Calculated properties

Formula	System	Method	Remark	Result
CCHCH(O)CCC/Mo(110)	-	rev-vdW-DF2	this method missed its lab check	E_form (ref. CH4(g), H2O(g), H2(g)) 5.44 eV
O2 as a molecular interstitial in an amorphous InGaZnO4 model obtained by cooling at 270 K ps⁻¹	at the edge of a void, where it stays an S = 1 O2 molecule at net charge 0, neither O attached to a metal, electron chemical potential at the CBM, O2 gas reservoir	DD-PBE0	a learned potential made the glass; not checked against measurements, and a related check on crystals missed; without dispersion; one site in one model	formation energy at charge 0 0.48 eV